Simulation summary

crystal & space group & system & theory & remark & result \\
\hline
SrCa6Pd3O12 & P2/c & (11-1) surface & r2SCAN & - & VBM depth below vacuum 3.87 eV \\
Ca$_2$LaY$_5$Te$_8$ & R-3m & - & r2SCAN+rVV10, for the best-conducting or the mean polarisation & above a zero of ε1 at 1.94 eV that is too damped to count & lowest plasmon energy for the most conductive or the average polarisation 15.26 eV \\